DFT results

Formula, Method, Remark, Result
Nb adatom on free-standing DV-graphene with 4 rim C atoms exchanged for O, RPBE on r2SCAN+rVV10 geometries, the same calculation in r2SCAN+rVV10 missed its lab check; a lower state that displaces an atom of the sheet isn't counted, "binding strength at the deepest site, measured from the isolated atom (positive if bound) 3.63 eV; ΔE at the most stable site, relative to an adatom on the defect-free sheet -2.90 eV"
gas-phase reaction PO2Br⁻ → PO2 + Br⁻, ωB97M-V//ωB97X-D3(BJ), not checked against measurements, dissociation energy D_0 1.77 eV